DFT results

At the RPBE level, a single Rh adatom at an A step (with a square microfacet) of Pd(111) (remark: the adatom is metastable, as it's lower once it enters or rearranges the surface; the slab's magnetism may be an artefact) shows an energy change on moving from the terrace to the foot of the step of -0.918 eV.